DFT results

crystal & case & theory & remark & result \\
\hline
O-substituted GaSb (F-43m, 1.56% O occupancy on the Sb site, 2.7×10²⁰ cm⁻³) & neutral dopants repeated periodically, r2SCAN-rVV10 lattice constants of the undoped host, site symmetry 3m, SOC neglected & r²SCAN & not checked against measurements; another form is close in energy, and other methods may prefer it & L-valley offset from the conduction band edge in the undoped material 0.194 eV; Δ-valley energy at 0.81 Γ–X relative to the CBM (undoped) 0.558 eV \\
In-substituted GaSb (F-43m, 3.12% In occupancy on the Ga site, 5.5×10²⁰ cm⁻³) & periodic dopant array, charge state q = 0, cell fixed to the undoped r2SCAN+rVV10 lattice, no SOC & r²SCAN & not checked against measurements & L-valley offset from the conduction band edge in the undoped material 0.194 eV; change with doping in the height of the L valley above the conduction band edge -0.010 eV; Δ-valley energy at 0.81 Γ–X relative to the CBM (undoped) 0.557 eV; doping-induced shift of the conduction band valley at 0.81 of the way from Γ to X relative to the band edge -0.018 eV \\
Na-substituted ZnTe (F-43m, 3.12% Na occupancy on the Zn site, 5.6×10²⁰ cm⁻³) & periodic dopant array, charge state q = 0, cell fixed to the undoped r2SCAN+rVV10 lattice, no SOC & LAK on r2SCAN geometries & not checked against measurements & L-valley offset from the conduction band edge in the undoped material 0.255 eV; change with doping in the height of the L valley above the conduction band edge 0.010 eV \\
GaP (F-43m) at 6.25% O occupancy of the P site (1.5×10²¹ O atoms per cm³) & without spin-orbit coupling, periodic arrangement of neutral dopant atoms, undoped bulk r2SCAN cell dimensions & LAK on r2SCAN geometries & not checked against measurements & L-valley offset from the conduction band edge in the undoped material 0.234 eV; conduction valley offset ΔE$_{Γ}$ from the band edge (undoped host) 0.657 eV \\